Calculated properties

Crystal; Symmetry; System; Functional; Result
tetragonal Al2Ni4IrRuC; P4/mmm; under uniaxial strain of +3.6% in the [110] direction, other dimensions fixed; LDA; DOS near E_F (about ±0.4 eV) 0.699 states/eV per atom
tetragonal AlInAuCuTe4; I-4; +1.6% isotropic strain within the (110) plane; optPBE-vdW; atomic volume 32.1 Å³/atom